First-principles data

At the PBEsol on HSE06 geometries level, an O monovacancy adjacent to Mg replacing Ti in tetragonal SrTiO3 (charge +1, spin 1/2, on the O site with 4 Sr and 2 Ti at a mean 2.49 Å, about C1 symmetry, nucleus: Sr with 12 O at 2.63 to 2.93 Å, 2.89 Å from the atom with the most spin) (remark: this charge is never the stable one; some of the distortion may be the host's own; the sign means little, as η is near 1) shows a quadrupole coupling eQVzz/h of ⁸⁷Sr of 18.2 MHz.
According to DD-PBE0 on HSE06 geometries, Sr replacing Ga in beta-Ga2O3 (No. 12) (charge +2, spin 3/2, on the Ga site with 6 O at a mean 2.00 Å, about Cs symmetry, nucleus: Sr with 7 O at 2.33 to 2.76 Å, part of the defect, 2.38 Å from the atom with the most spin) (remark: a lower, rearranged state exists; a state with opposed spins is lower; the ground state is unsure) has a quadrupole coupling eQVzz/h of ⁸⁷Sr of -40.1 MHz and a net spin on the atom (in its Voronoi cell) of 0.018 electrons.